crystal  symmetry  system  method  result
monoclinic Tl<sub>2</sub>Cd<sub>3</sub>Te<sub>4</sub> (thallium cadmium telluride)  C2/c, No. 15  -  r2SCAN+rVV10  net magnetic moment 0.00 μB per atom
tetragonal N1 S1 U1  P4/nmm, No. 129  compare: unasked  DFT-PBEsol  volume in PBEsol 15.02 Å³ per atom; formation energy in PBEsol -1.540 eV per atom; largest moment on an atom in PBEsol 0.80 μB